Calculations on holes in Cs2TlBiF6 [Fm-3m] with HSE06 with spin–orbit coupling yield a maximum power factor divided by relaxation time at 300 K of 2.5 ×10¹⁰ W/(m K² s), a maximum power factor divided by relaxation time at 600 K of 6.8 ×10¹⁰ W/(m K² s) and a maximum power factor divided by relaxation time at 900 K of 12 ×10¹⁰ W/(m K² s).

Calculations on valence-band holes in trigonal BaMg<sub>2</sub>Sb<sub>2</sub> [P-3m1, #164] with HSE06 with spin–orbit coupling yield a largest ratio of power factor to scattering time at 900 K with a thermopower of at least 100 μV/K in magnitude of 29 ×10¹⁰ W/(m K² s).